DFT results

Q: What does r2SCAN+rVV10 give for a surface Hf atom (bonded to 6 O, and to C of the adsorbate; 1.4 Å below the adsorbate-free surface's top heavy atom) beside intact adsorbed Pt(MeCp)Me3 on clean (-111)-oriented monoclinic HfO2 surface (areal coverage of 0.76 per square nanometer)?
A: The min. Hf-O bond distance is 2.06 Å, the longest Hf–O bond is 2.14 Å and the substrate–adsorbate bond distance d(Hf–C) is 2.89 Å.